{"formula": "bare (10-10) face of AlN", "case": "C atom (in C2H6N; bonded to 3 H and N; C-N 1.47 Å) of the adsorbed product of the step Hf(NMe2)4 → Hf(NMe2)3* + NMe2*, adsorption density 1.08 nm⁻²", "xc": "PBEsol ΔSCF on r2SCAN+rVV10 geometries", "remark": "its lab check passed, but had no case like this; the product may have lower forms", "core-level C 1s binding energy (from the vacuum level of the adsorbate-free surface, calibrated to one measured line) [eV]": 289.97}